DFT results

Q: What does LDA give for a (110)-oriented rock-salt MgO/CaO superlattice (2 and 2 cation planes in turn, stress-free, space group Pmmn, pseudocubic axes a ≤ b) (remark: the same calculation in PBEsol on the r2SCAN+rVV10 structure missed its lab check)?
A: The electronic dielectric constant along a is 3.60, the optical dielectric constant along the b axis is 3.60 and the optical dielectric constant along the c axis is 3.67.

Task: estimate the PBEsol result for perovskite CaTiO3 with 1 Al for Ti and 1 Ta for Ti in 8 formula units (lowest arrangement found, stress-free, space group P-1, pseudocubic axes a ≤ b ≤ c) (remark: the same calculation in PBEsol on the r2SCAN+rVV10 structure missed its lab check).
Answer: electronic dielectric constant along a 5.78, optical dielectric constant along the b axis 5.81 and optical dielectric constant along the c axis 5.80

Task: estimate the PBEsol result for Ba-doped rutile TiO2 with 1 Ba replacing Ti and 1 O vacancy per 12 formula units (lowest-energy configuration found, relaxed to zero stress, space group P1, parent rutile axes with a ≤ b) (remark: the same calculation in PBEsol on the r2SCAN+rVV10 structure missed its lab check; the rutile cell is probably only metastable; the rutile cell is partly reconstructed; the rutile cell can't hold a distortion that may lower it).
Answer: electronic dielectric constant along a 6.15, optical dielectric constant along the b axis 6.25 and optical dielectric constant along the c axis 7.17

Q: What does LDA give for perovskite SrTiO3 with 2 Ga substituting for Ti and 1 O vacancy per 4 formula units (lowest arrangement found, stress-free, space group Amm2, pseudocubic axes a ≤ b ≤ c) (remark: the same calculation in PBEsol on the r2SCAN+rVV10 structure missed its lab check; its symmetry isn't settled)?
A: The electronic dielectric constant along a is 4.77, the optical dielectric constant along the b axis is 5.04 and the optical dielectric constant along the c axis is 4.59.

Q: What does PBEsol on r2SCAN+rVV10 geometries give for Al-doped anatase TiO2 with 1 Al on the Ti sublattice and 1 Li at interstitial sites per 16 f.u. (stress-free C2 structure, lowest-energy arrangement identified, parent anatase axes, a ≤ b) (remark: this method missed its lab check)?
A: The electronic dielectric constant along a is 6.56, the optical dielectric constant along the b axis is 6.56 and the optical dielectric constant along the c axis is 6.02.

Task: estimate the LDA result for anatase TiO2 with 1 Al for Ti and 1 V for Ti in 16 formula units (lowest arrangement found, stress-free, space group P1, the ideal anatase cell's axes a ≤ b) (remark: the same calculation in PBEsol on the r2SCAN+rVV10 structure missed its lab check).
Answer: electronic dielectric constant along a 6.83, optical dielectric constant along the b axis 6.74 and optical dielectric constant along the c axis 6.29

Task: estimate the PBEsol on r2SCAN+rVV10 geometries result for perovskite SrTiO3 with 1 Zr for Ti in 4 formula units ((001) film at +2% biaxial strain, space group P1, pseudocubic axes a ≤ b) (remark: this method missed its lab check; for one orientation of the dopants).
Answer: electronic dielectric constant along a 5.35, optical dielectric constant along the b axis 5.35 and optical dielectric constant along the c axis 5.55

Q: What does PBEsol on r2SCAN+rVV10 geometries give for (Al, Mo) co-doped anatase TiO2 (2 Al_Ti + 1 Mo_Ti in 16 f.u.) (lowest-energy config. found, stress = 0, SG P-4m2, ideal anatase axes, a ≤ b) (remark: this method missed its lab check)?
A: The electronic dielectric constant along a is 6.42, the optical dielectric constant along the b axis is 6.42 and the optical dielectric constant along the c axis is 5.99.